DFT results

| Crystal | Space group | System | measured | Method | Remark | Result |
|---|---|---|---|---|---|---|
| Ge6TeSe5 | Cm | (010) surface, 5.9 Å film | - | PBE0@PBE | - | E_vac − E_CBM 3.72 eV |
| Hf₂Ga₂Al | P4/mbm, no. 127 | Ti-on-Hf substitution (Ti(Hf)), 1 of 16 replaced | - | PBEsol | - | substitutional energy 0.25 eV |
| tetragonal rutile SnO₂ | - | Br-on-O substitution (Br(O)), 1 of 16 replaced | SnO2 (P42/mnm): band gap 3.7 eV (n-type) | BEEF-vdW | - | calculated largest energy gap near the Fermi level 0.437 eV; calculated ε(lowest unoccupied) − ε(highest occupied) 0.000 eV |
| In₂Ga₂P₃As | Amm2, no. 38 | Si-on-In substitution (Si(In)), 1 of 8 replaced | - | r2SCAN | - | unit cell dimension a 4.083 Å; lattice parameter b 8.005 Å; c-axis lattice parameter 11.34 Å; mean dopant-site bond length (CN = 4) 2.316 Å; change in cell volume per atom -1.533 % |
| Ca₅InSi₂ | Fmmm, no. 69 | neutral interstitial N (Nᵢ), 32-atom host supercell | - | r2SCAN | - | largest displacement magnitude among host-lattice atoms 0.491 Å |
| CoNi3Cu2 | Pmn21 | (100) surface, 7.4 Å film | - | r2SCAN | - | net magnetization 0.65 μB per atom |
| In4PAs3 | R-3m | (11-20) surface, 7.9 Å film | - | PBEsol | - | specific surface energy 0.61 J m-2 |
| SrAgAl2Si | Imm2 | (100) surface, 6.3 Å film | - | PET-OMat-S (machine-learned potential) | - | specific surface energy 0.86 J m-2 |
| MgY₃Ni₈ | Cm, no. 8 | neutral Y monovacancy (V(Y)) (next to 12 Ni and 4 Y), vs. pure elements, 36 atoms/cell | - | HSE06 | doubtful: it includes the strain energy of another functional's geometry | formation enthalpy 1.06 eV |
| c-BN | - | Hg-on-B substitution (Hg(B)), 1 of 27 replaced | undoped BN (cubic, F-43m): band gap 6.4 eV | r2SCAN | - | calculated largest energy gap near the Fermi level 3.617 eV; calculated ε(lowest unoccupied) − ε(highest occupied) 0.000 eV |
| Mg₃CdGe₂ | Pn3̄m, no. 224 | - | - | r2SCAN | - | ρ 4.188 g/cc; average distance from each atom to its closest neighbor 2.771 Å; unit cell dimension a 6.400 Å; average distance between Mg and its 4 nearest neighbours 2.771 Å; average distance between Cd and its 4 nearest neighbours 2.771 Å |
| Ta4Pd | Fmmm | (010) surface, 4.5 Å film | - | r2SCAN | - | specific surface energy 2.41 J m-2 |
| CaCu₂O₄ | I4₁/a, no. 88 | Lu-on-Ca substitution (Lu(Ca)), 1 of 4 replaced | - | r2SCAN | - | unit cell dimension a 5.668 Å; c-axis lattice parameter 9.467 Å; mean dopant-site bond length (CN = 8) 2.344 Å; change in cell volume per atom -1.281 % |
| In₅Ga₃P₅Sb₃ | P1, no. 1 | Ru-on-Ga substitution (Ru(Ga)) (site 2 of 3), 1 of 6 replaced | - | r2SCAN | - | substitutional energy 1.81 eV |
| TiCu3O4 | P2/m | neutral Cu vacancy (site 1 of 3), 32-atom cell, from the pure elements | - | r2SCAN | - | formation enthalpy 1.33 eV |
| HfTiS₂Se₂ | C2/m, no. 12 | - | - | rVV10 | - | mean density of states in a window of roughly ±0.2 eV centred on EF 0.124 states/eV per atom; Voigt–Reuss–Hill shear modulus 24.86 GPa; Hill-averaged Young's modulus 61.34 GPa; VRH Poisson's ratio 0.234 |
| TiNi₂Cu | Pmmn, no. 59 | - | - | r2SCAN+rVV10 | - | E_form -0.33 eV/atom |
| tetragonal WO₃ | P4/nmm, no. 129 | Rh-on-W substitution (Rh(W)), 1 of 8 replaced | - | r2SCAN | - | net spin magnetic moment per cell 3 Bohr magnetons; maximum local spin moment 0.967 Bohr magnetons |
| (110) Ti₄Co₅Cu surface | P4/mmm, no. 123 | 8.4 Å thick film | - | PET-OMat-S (machine-learned potential) | - | specific surface energy 1.81 J m-2 |
| Zr₁₀Ga₃Bi₃ | P6̄2m, no. 189 | - | - | PET-OMat-S (machine-learned potential) | - | bulk modulus 102 GPa |
| (100) Np surface | P4/nmm, no. 129 | 6.8 Å thick film | - | HSE06 | - | mean density of states in a window of roughly ±0.2 eV centred on EF 1.437 states/eV per atom |
| W₂VReS₈ | Pmm2, no. 25 | As-on-S substitution (As(S)) (site 4 of 4), 1 of 16 replaced | - | r2SCAN+D3(BJ) | - | substitutional energy 1.97 eV |
| Cd₅ZnS₂Te₄ | P3m1, no. 156 | neutral Te monovacancy (V(Te)) (site 3 of 4), 48-atom host supercell | - | DD-PBE0 | - | calculated largest energy gap near the Fermi level 1.114 eV; calculated ε(lowest unoccupied) − ε(highest occupied) 1.114 eV |
| Pb₂SeTe | I4₁/amd, no. 141 | - | - | PET-MAD-S 1.6 (machine-learned potential) | - | E_form -0.58 eV/atom |